Task: estimate the r2SCAN+rVV10 result for a zero-bias junction of FE ZrO2(001) (Pca2_1) with N-terminated WN(0001) on both sides (8 cation planes thick, NiAs-type WN strained to fit the film, abrupt single-domain model, polarization counted from cubic fluorite, at the interface that the polarization points toward) (remark: not checked against measurements; the electrode is strained by up to 6.8%; an electrode reconstructed; the film reconstructed here).
Answer: interfacial Zr–W contact density (Zr in the film, W in the electrode) 26.3 per nm², minimum distance between Zr in the film and W in the electrode 3.17 Å and interatomic distance averaged over Zr(film)···W(electrode) contacts 3.56 Å

Q: What does r2SCAN+rVV10 give for an orthorhombic (Pca2_1) Hf0.5Zr0.5O2(001) ferroelectric capacitor with W(110) electrodes at zero bias (8 cation planes thick, ordered alloy, bcc W strained to fit the film, abrupt single-domain model, polarization counted from cubic fluorite, with 1/2 O added for each outermost cation at its top interface, polarized away from the top interface, at the interface that the polarization points away from) (remark: not checked against measurements)?
A: The interfacial Zr–W contact density (Zr in the film, W in the electrode) is 12.6 per nm², the minimum distance between Zr in the film and W in the electrode is 3.14 Å and the interatomic distance averaged over Zr(film)···W(electrode) contacts is 3.58 Å.